First-principles data

Crystal & Symmetry & System & Theory & Result \\
\hline
bromine (Br) & Cmce, #64 & - & rev-vdW-DF2 & computed lowest direct bandgap 1.299 eV \\
C₉H₆FeO₈ & P1̄, #2 & at 1 GPa & HSE06+D3(BJ) & computed lowest direct bandgap 3.688 eV \\
GaBPAs & R3m & +1.2% biaxial strain in the (0001) plane & HSE & computed lowest direct bandgap 1.867 eV; ΔE vs. the undeformed cell 3.596 meV atom⁻¹; average in-plane stress (tensile positive) 2.845 GPa \\
Ga₂S₅Sb₂Se & C2, #5 & - & HSE & computed lowest direct bandgap 2.135 eV \\